Simulation summary

We ran PBEsol on the point defect V_{O}^{×} in SbFeO3 (space group #160) (30-atom cell, from the pure elements) (remark: doubtful) and found that its formation energy E_f is 3.23 eV.
We ran r²SCAN+SOC on a neutral Cu vacancy in IrCuAl4 (space group R-3m) (24-atom cell, from the pure elements) (remark: doubtful: it includes the strain energy of another functional's geometry) and found that its formation energy E_f is 1.46 eV.